First-principles data

Calculations on TaKS2 (R-3m) with r2SCAN meta-GGA yield a calculated band-gap energy of 0.00 eV.

Calculations on Bi2O2S (Pnnm) with G0W0 with spin-orbit coupling yield a calculated band-gap energy of 1.37 eV.